{"compound": "rhombohedral Zn2SiGeSe6", "space_group": "R3, No. 146", "system": "uniaxially strained by +1.5% along [0001]", "method": "DFT (LDA)", "strain energy E_s [meV/atom]": 0.454, "axial stress under uniaxial loading (tensile positive) [GPa]": 0.447}
{"compound": "Na2Ga2SeTe3", "space_group": "C2", "method": "DFT (r2SCAN)", "theoretical E_g [eV]": 2.1}
{"compound": "tetragonal K2PbF2Cl2", "space_group": "I4/mmm, No. 139", "method": "r2SCAN+rVV10+SOC", "heat of formation [eV atom⁻¹]": -2.3}
{"compound": "rhombohedral Ti2S3", "space_group": "R-3m, No. 166", "method": "DFT (LDA)", "mean density of states in a window of roughly ±0.2 eV centred on E_F [states/eV per atom]": 0.408}
{"compound": "orthorhombic Ag2CuAl3", "space_group": "Cmmm, No. 65", "method": "DFT (r2SCAN)", "mean density of states in a window of roughly ±0.2 eV centred on E_F [states/eV per atom]": 0.351}
{"compound": "RbCl", "space_group": "R3m", "lab value": "RbCl (NaCl structure, Fm-3m): bulk modulus = 15.6 GPa (298 K, adiabatic)", "method": "DFT-PBEsol", "bulk modulus K [GPa]": 16}
{"compound": "orthorhombic In3B2As5", "space_group": "Imm2, No. 44", "method": "rVV10", "remark": "doubtful: it includes the strain energy of another functional's geometry", "heat of formation [eV atom⁻¹]": 0.1}
{"compound": "rhombohedral Sn2O3", "space_group": "R-3, No. 148", "method": "ωB97X", "theoretical E_g (direct) [eV]": 7.803}
{"compound": "monoclinic InGa2Al2Sb5", "space_group": "Cm, No. 8", "method": "DFT (r2SCAN)", "remark": "without LO-TO splitting", "highest phonon wavenumber at q = 0 (without LO–TO splitting) [cm-1]": 316}
{"compound": "stannite Cu2CdSnSe4", "space_group": "I-42m, No. 121", "method": "PET-MAD-S 1.6 (machine-learned potential)", "min. optical phonon freq. at Γ (imag. as negative) [cm-1]": 51.26}
{"compound": "cubic MnFePtAl", "space_group": "F-43m, No. 216", "method": "r2SCAN+rVV10", "remark": "doubtful: the run may have ended in a false, metastable or unconverged electronic or spin state", "net magnetic moment μ [μB per atom]": 1.5}
{"compound": "gamma-FeSi2", "system": "+3.6% biaxial strain parallel to (001)", "lab value": "unstrained FeSi2 (β, Cmce): band gap = 0.85 eV (direct, approximate)", "method": "hybrid DFT (HSE06)", "theoretical E_g [eV]": 0.0}
{"compound": "tetragonal Li2InGaTe4", "space_group": "I-4, No. 82", "system": "pressure: 8 GPa", "method": "DFT (LDA)", "theoretical E_g (direct) [eV]": 1.918}
{"compound": "tetragonal PtNiCuAl3", "space_group": "P4mm, No. 99", "method": "DFT (r2SCAN)", "heat of formation [eV atom⁻¹]": -0.6}
{"compound": "4H-SnS2", "space_group": "P63mc, No. 186", "system": "under +2.25% shear between [1-100] and [11-20]", "method": "HSE06+D3", "mean nearest-neighbor separation [angstrom]": 2.541, "minimum first-shell distance around S [angstrom]": 2.541, "longest S–X distance (X = first-shell neighbor) [angstrom]": 2.574}
{"compound": "tetragonal SrZrO3", "method": "DFT (LDA)", "average electronic part of the relative permittivity": 4.674, "directionally averaged long-wavelength refractive index": 2.162, "refractive index difference n_e − n_o": 0.032}
{"compound": "RuCuO3", "space_group": "Pmmm", "method": "DFT (LDA)", "mean density of states in a window of roughly ±0.2 eV centred on E_F [states/eV per atom]": 0.620}
{"compound": "hexagonal Al3NP2", "space_group": "P63mc, No. 186", "method": "DFT-PBEsol", "bulk modulus K [GPa]": 103}
{"compound": "Na2MnSnS4", "space_group": "I-4", "system": "+2% biaxial strain in the (001) plane", "method": "PBE0", "net magnetic moment μ [μB per atom]": 0.0}
{"compound": "cubic Ba2RuGaO6", "space_group": "Fm-3m, No. 225", "method": "DFT-PBEsol", "remark": "not the ground state", "heat of formation [eV atom⁻¹]": -2.1}
{"compound": "ThOsH6", "space_group": "R-3m", "method": "DFT (LDA)", "volume per atom [A^3/atom]": 8}
{"compound": "cubic BeO2", "space_group": "Pa-3, No. 205", "system": "+1% biaxial strain parallel to (001)", "method": "hybrid DFT (HSE06)", "theoretical E_g [eV]": 6.5}
{"compound": "cubic Y3InO", "space_group": "Pm-3m, No. 221", "method": "HSE12s", "mean density of states in a window of roughly ±0.2 eV centred on E_F [states/eV per atom]": 0.471}
{"compound": "trigonal RhPtNiAl3", "space_group": "P3m1, No. 156", "system": "-1.5% biaxial strain parallel to (0001)", "method": "BEEF-vdW", "mean density of states in a window of roughly ±0.2 eV centred on E_F [states/eV per atom]": 0.519, "strain energy E_s [meV/atom]": 6.783, "average in-plane stress (σ_xx + σ_yy)/2 (tensile > 0) [GPa]": -5.261}
{"compound": "rhombohedral HgZn4Se2Te3", "space_group": "R3m, No. 160", "system": "+2.4% strain along [11-20], no Poisson relaxation", "method": "DFT (r2SCAN)", "strain energy E_s [meV/atom]": 3.995, "axial stress under uniaxial loading (tensile positive) [GPa]": 1.896}
{"compound": "tetragonal Ta2Cu2Si2AsP", "space_group": "P4mm, No. 99", "method": "PET-OMat-S (machine-learned potential)", "remark": "without LO-TO splitting", "highest phonon wavenumber at q = 0 (without LO–TO splitting) [cm-1]": 410}
{"compound": "orthorhombic Sr3ZnO4", "space_group": "Cmmm, No. 65", "method": "DFT (LDA)", "volume per atom [A^3/atom]": 15}
{"compound": "monoclinic Ga2PAs", "space_group": "P21/m, No. 11", "lab value": "GaP0.5As0.5 (alloy, F-43m): smallest direct gap = 2.04 eV (polycrystal, 1e+17 carriers per cm³, 300 K, electroreflectance)", "method": "GW (G0W0 from PBEsol)", "theoretical E_g (direct) [eV]": 0.913}
{"compound": "A15 Mo3Sn", "method": "PET-OMAD-S (machine-learned potential)", "longitudinal wave velocity of the polycrystalline aggregate [km s⁻¹]": 5.998, "polycrystalline transverse sound velocity [km s⁻¹]": 3.298, "Debye temperature derived from elastic moduli [K]": 432.5}
{"compound": "tetragonal AgGaSiSe4", "space_group": "I-4, No. 82", "method": "hybrid DFT (HSE06)", "volume per atom [A^3/atom]": 25}
{"compound": "cubic MgTaIrZn", "space_group": "F-43m, No. 216", "method": "PET-OMAD-S (machine-learned potential)", "volume per atom [A^3/atom]": 15}
{"compound": "trigonal NaScSe2", "space_group": "P-3m1, No. 164", "method": "hybrid DFT (HSE06)", "volume per atom [A^3/atom]": 23}